## 4H-SiC in P6$_{3}$mc, fluorine on the carbon site neighboring silicon on the carbon site, 4H polytype, charge 0, spin 1/2, on the quasi-cubic site of C and the quasi-cubic site of C, about C1 symmetry, nucleus: C with 4 Si at 1.86 to 1.89 Å, 4.98 Å from the atom with the most spin
DD-PBE0 on HSE06 geometries results
isotropic ¹³C hyperfine coupling a: 25.6 MHz
axial ¹³C hyperfine coupling b (A∥ = a + 2b): 1.97 MHz
net spin on the atom (in its Voronoi cell): 0.022 electrons

## C in Fd-3m, aluminum on a lattice site neighboring nitrogen on a lattice site, charge -1, spin 1/2, about Cs symmetry, nucleus: C with 4 C at 1.52 to 1.56 Å, 4.17 Å from the atom with the most spin, mean of 2 alike
DD-PBE0 on HSE06 geometries results
isotropic ¹³C hyperfine coupling a: 13.5 MHz
axial ¹³C hyperfine coupling b (A∥ = a + 2b): 0.95 MHz
net spin on the atom (in its Voronoi cell): 0.010 electrons